Simulation summary

CuH2NaO2 in Pccm, #49
functional: PBE+D3(BJ)
remark: doubtful: it relaxed to a cell whose proportions differ from the given one's by over 8%
theoretical E_g (direct): 0.175 eV

PbSi3C2Ge2 in Pm
functional: r²SCAN
remark: doubtful: it includes the strain energy of another functional's geometry
heat of formation: 0.28 eV per atom

Cd2Hg2Te5Zn in R3m, #160, +1.5% biaxial strain in the (0001) plane, other dimensions held
functional: GGA-PBE
total energy per atom referenced to zero strain: 3.621 meV atom⁻¹
avg. in-plane stress (+ = tension): 1.166 GPa

BiSbTe3 in P3m1, #156
functional: PBEsol+D3
mean atomic volume: 32.3 Å^3/atom

ScPb2BiO6 in Imm2
functional: GGA-PBE
remark: doubtful
theoretical E_g (direct): 1.619 eV

InN3ScY in P3m1, #156, -1.6% biaxial strain in the (10-10) plane
functional: GGA-PBEsol
minimum optical phonon frequency ω_min at the Γ point (imaginary modes negative): 107.2 cm⁻¹
ε_∞ (isotropic average): 9.336
n_∞ (orientational average): 3.055

PdS6Ta2, sheet
functional: LDA
theoretical band-gap energy: 0.00 eV

Ga2Li3S6Sc, sheet
functional: GGA-PBE
IP: 6.94 eV

HfN3NbZr in P3m1, #156, +3.6% biaxial strain in the (10-10) plane
functional: PET-MAD-S 1.6 (machine-learned potential)
total energy per atom referenced to zero strain: 32.84 meV atom⁻¹
avg. in-plane stress (+ = tension): 12.40 GPa

Cd2STe2Zn in Imm2, #44, +2% biaxial strain in the (001) plane
functional: HSE06@PBE
theoretical band-gap energy: 1.59 eV

GeO4Si in P21, #4, -1.5% biaxial strain in the (001) plane
functional: GGA-PBE
remark: doubtful
hole effective mass (harmonic mean over directions): 3.689 mₑ

AgAl4Ni2Rh in P4/mmm, #123
functional: PET-OMat-S (machine-learned potential)
mean atomic volume: 13.5 Å^3/atom

C7Si6Sn in R3m, #160
functional: GGA-PBEsol
mean atomic volume: 11.1 Å^3/atom

O4TaY in P-4m2, #115
functional: SevenNet-l3i5+D3(BJ) (machine-learned potential)
minimum optical phonon frequency ω_min at the Γ point (imaginary modes negative): -150.0 cm⁻¹

Na4H3F in P4/mmm
functional: BLYP+D3(BJ)
remark: without LO-TO splitting
ω_max(Γ): 1008 cm⁻¹

MoSTe, sheet, -1.5% biaxial strain in its plane
functional: GGA-PBEsol
remark: doubtful
IP: 4.59 eV

fcc Pt
functional: r²SCAN
density of states N(E) averaged over approximately E_F ± 0.2 eV: 1.727 states/eV per atom
⟨v_F⟩: 4.335 10⁵ m/s

C2SiTa in P63mc, #186
functional: GGA-PBE
mean atomic volume: 12.4 Å^3/atom

BaGaPtZn in R3m, #160
functional: PET-OMAD-S (machine-learned potential)
minimum optical phonon frequency ω_min at the Γ point (imaginary modes negative): 56.26 cm⁻¹

S5SeZn6 in P3m1, #156
functional: GGA-PBE
hole effective mass (harmonic mean over directions): 0.419 mₑ

SbI3, sheet
functional: GGA-PBEsol
IP: 6.10 eV

MnNb2Si6 in C222, #21, +3% biaxial strain in the (001) plane
functional: MACE-MPA-0 (machine-learned potential)
mean atomic volume: 14.4 Å^3/atom

BaSrTi2O6 in I4mm, +2% uniaxial strain along [100]
functional: GGA-PBE
remark: doubtful
hole effective mass (harmonic mean over directions): 1.154 mₑ

Ti in P6/mmm
functional: GGA-PBEsol
calculated density: 4.849 g/cc
⟨d_NN⟩: 2.667 Å
lattice parameter a: 4.507 Å
c lattice constant: 2.795 Å
minimum pair distance r_min around Ti sites: 2.602 Å
lab value: a = 4.625, c = 2.813 Å (ω); Ti (P63/mmc): density 4.54 g/cm³ (at STP)